Simulation summary

[LDA] PtHfS4 in P-3m1, trigonal: atomic volume = 19.1 Å^3/atom
[PBEsol] Cs2AgAs in Cmcm (remark: without LO-TO splitting): highest optical phonon frequency at Γ = 220 cm-1